DFT results

We ran r2SCAN on CuIn3P2Te2 (P-4m2) and found that its magnetic moment is 0.0 μB/atom.

We ran r2SCAN on ScZrGe2 (Amm2) and found that its theoretical electronic band gap is 0.0 eV.

We ran r2SCAN on Ti₄Nb₉ (I4/m) and found that its formation energy from the elements is 0.0 eV/atom.

In the lab, MnV2O6 (C2/m) shows a formation enthalpy of -477.9 kcal/mol, or -2.303 eV/atom (298 K, calorimetry). We ran r²SCAN+U on MnV2O6 (C2) and found that its formation energy from the elements is -2.3 eV/atom.